Simulation summary

Compound & Case & Functional & Remark & Initial-state O 1s core-level binding energy shift relative to the O average in the defect-free film [eV] & Initial-state O 1s core-level binding energy shift relative to the same atom in the defect-free structure [eV] \\
\hline
InGaZnO4 quenched into the amorphous state at 270 K ps⁻¹ & O atom (bonded to 2 Ga and 2 Zn; 3.21 Å from the defect) at an O vacancy holding one H (charge +1; as H on metal; the missing O was bonded to 2 In and 2 Zn; nearest metals Zn at 1.8 Å, Zn at 1.8 Å, In at 2.6 Å, In at 2.7 Å and Ga at 2.8 Å) & DFT (r2SCAN) & not checked against measurements; a learned potential made the glass; without the cell's charged background, about 0.2 eV higher per unit of positive charge; with the core hole its sign may differ & 0.81 & 0.00 \\